We ran PW91 on a neutral Ir monovacancy in IrPtSi2 [#11] (32-atom supercell) and found that its electronic density of states near the Fermi level (within about 0.4 eV) is 0.182 states/eV per atom.
We ran r2SCAN on NiCuAl2 [#10] and found that its electronic density of states near the Fermi level (within about 0.4 eV) is 0.345 states/eV per atom.
When C substituting for B in Mo3B2 [P4/mbm] (1 in 12) is calculated with PBE, the electronic density of states near the Fermi level (within about 0.4 eV) is 0.539 states/eV per atom.
We ran rev-vdW-DF2 on a Zn-on-Cu substitution in TiPtCuAl3 [#38] (doped with 16.7% zinc) and found that its electronic density of states near the Fermi level (within about 0.4 eV) is 0.480 states/eV per atom.
We ran WC on CdGeBi2 [#115] and found that its electronic density of states near the Fermi level (within about 0.4 eV) is 0.469 states/eV per atom.
We ran PBEsol on TaNb4VN6 [#174] and found that its electronic density of states near the Fermi level (within about 0.4 eV) is 0.219 states/eV per atom and its mixing enthalpy with respect to P-6 Ta5VN6 and P-6 Nb5VN6 is 0.401 meV/atom.
When a neutral Te-on-Si antisite in hafnium silicon telluride (HfSiTe) [#129] (24-atom supercell) is calculated with PBE+D3(BJ), the electronic density of states near the Fermi level (within about 0.4 eV) is 0.250 states/eV per atom.
We ran PBE on Co3Ni2Si10 [#12] and found that its electronic density of states near the Fermi level (within about 0.4 eV) is 0.225 states/eV per atom.
We ran r2SCAN on Ti4IrNi3Si4 [Pm] and found that its electronic density of states near the Fermi level (within about 0.4 eV) is 0.567 states/eV per atom.
We ran rev-vdW-DF2 on CrSeTe [P3m1] and found that its electronic density of states near the Fermi level (within about 0.4 eV) is 0.530 states/eV per atom, its spin polarisation in the vicinity of the Fermi level is 55.91 % and its largest local spin magnetic moment μ_spin is 2.587 Bohr magnetons.
When a Fe-on-Pd substitution in RuPd2NiGe2 [#115] (1 out of 8) is calculated with r2SCAN, the electronic density of states near the Fermi level (within about 0.4 eV) is 0.568 states/eV per atom, the spin polarisation in the vicinity of the Fermi level is -24.20 %, the net spin magnetic moment per cell is 5.192 Bohr magnetons and the largest local spin magnetic moment μ_spin is 3.162 Bohr magnetons.
We ran PBEsol on a neutral In monovacancy (6-fold site) in Ni2In3 [#164] (30-atom supercell) and found that its electronic density of states near the Fermi level (within about 0.4 eV) is 0.403 states/eV per atom.
We ran PBE on a neutral Sb monovacancy in pyrite-type gold diantimonide (24-atom supercell) and found that its electronic density of states near the Fermi level (within about 0.4 eV) is 0.484 states/eV per atom.
When ZnNiIn4O8 [F-43m] is calculated with PBE, the electronic density of states near the Fermi level (within about 0.4 eV) is 0.220 states/eV per atom, the spin polarisation in the vicinity of the Fermi level is -97.76 % and the largest local spin magnetic moment μ_spin is 1.516 Bohr magnetons.
When a neutral Ta-on-Ti antisite in TaNbTiN3 [#143] (36-atom supercell) is calculated with RPBE, the electronic density of states near the Fermi level (within about 0.4 eV) is 0.212 states/eV per atom.
When neutral interstitial O in TiNbGe4 [#22] (36-atom supercell) is calculated with PBEsol, the electronic density of states near the Fermi level (within about 0.4 eV) is 0.373 states/eV per atom.
When a Te-on-Se substitution (next to 2 Nb and 1 W) in NbWS3Se [#1] (1 out of 4) is calculated with r2SCAN+D3(BJ), the electronic density of states near the Fermi level (within about 0.4 eV) is 0.400 states/eV per atom.
We ran PBEsol on a Bi-on-Co substitution in MgCoO2 [#166] (doped with 25% bismuth) and found that its electronic density of states near the Fermi level (within about 0.4 eV) is 0.335 states/eV per atom, its spin polarisation in the vicinity of the Fermi level is -99.92 %, its net spin magnetic moment per cell is 8 Bohr magnetons and its largest local spin magnetic moment μ_spin is 2.368 Bohr magnetons.
We ran PBE+D3(BJ) on As substituting for S in Hf2SSeTe2 [Cm] (1 in 6) and found that its electronic density of states near the Fermi level (within about 0.4 eV) is 0.202 states/eV per atom.
We ran LDA on a neutral Si monovacancy (site 3 of 3) in NbSi3C4 [#156] (32-atom supercell) and found that its electronic density of states near the Fermi level (within about 0.4 eV) is 0.291 states/eV per atom.
When an O-on-N substitution (site 2 of 2) in Hf5ZrN6 [#12] (doped with 16.7% oxygen) is calculated with MS2, the electronic density of states near the Fermi level (within about 0.4 eV) is 0.326 states/eV per atom.
When cubic trivanadium silicide is calculated with PBEsol (remark: doubtful), the electronic density of states near the Fermi level (within about 0.4 eV) is 1.161 states/eV per atom.
We ran r2SCAN on a neutral Ti-on-Hf antisite (site 1 of 4) in Hf4TiC2N3 [#8] (30-atom supercell) and found that its electronic density of states near the Fermi level (within about 0.4 eV) is 0.212 states/eV per atom.
When TaWN2 [Pmm2] is calculated with r2SCAN, the electronic density of states near the Fermi level (within about 0.4 eV) is 0.368 states/eV per atom.